Within r2SCAN-L, hexagonal Cr2N (uniaxial [1-100] strain of +1%) is found to have an average DOS within approximately ±0.2 eV of the Fermi level of 1.093 states/eV per atom, a strain energy E_s of 0.611 meV atom⁻¹ and a tension-positive uniaxial stress of 3.210 GPa.
SbBPAs (R3m, #160) was studied in BEEF-vdW, where its average DOS within approximately ±0.2 eV of the Fermi level equals 0.239 states/eV per atom and its average v_F equals 12.33 10⁵ m/s.
Within mBEEF, γ-MoC (under biaxial strain of +1.5% in the (0001) plane) is found to have an average DOS within approximately ±0.2 eV of the Fermi level of 0.207 states/eV per atom, an average v_F of 5.797 10⁵ m/s, a strain energy E_s of 10.72 meV atom⁻¹ and a mean in-plane stress (negative in compression) of 11.16 GPa.
NbAu5 (Cmmm) (-1% biaxial strain in the (001) plane) was studied in PBEsol, where its average DOS within approximately ±0.2 eV of the Fermi level equals 0.901 states/eV per atom, its strain energy E_s equals 1.114 meV atom⁻¹ and its mean in-plane stress (negative in compression) equals -0.851 GPa.
Within LDA, NbAu4 (I4/m) is found to have an average DOS within approximately ±0.2 eV of the Fermi level of 0.917 states/eV per atom.
Within LDA, Ga (Pa-3, #205) (remark: doubtful) is found to have an average DOS within approximately ±0.2 eV of the Fermi level of 0.358 states/eV per atom.
Within PBEsol, Sc2Pd4ZnIn (R-3m, #166) (+1.5% biaxial strain parallel to (11-20), zero out-of-plane strain) is found to have an average DOS within approximately ±0.2 eV of the Fermi level of 0.549 states/eV per atom, a strain energy E_s of 6.499 meV atom⁻¹ and a mean in-plane stress (negative in compression) of 4.237 GPa.
Within r2SCAN, YPtAlGe (Cmcm) (-3% biaxial strain in the (001) plane) is found to have an average DOS within approximately ±0.2 eV of the Fermi level of 0.409 states/eV per atom.